DFT results

Task: estimate the DD-PBE0 on HSE06 geometries result for a pair made of substitutional arsenic on the germanium site and a missing germanium atom (AsGe–VGe) in rutile GeO₂ (No. 136) (charge -2, spin 1/2, about C1 symmetry, nucleus: Ge with 6 O at 1.74 to 1.97 Å, 1.91 Å from the atom with the most spin).
Answer: nuclear quadrupole coupling constant CQ of ⁷³Ge 37.1 MHz and Voronoi spin population of the atom -0.008 electrons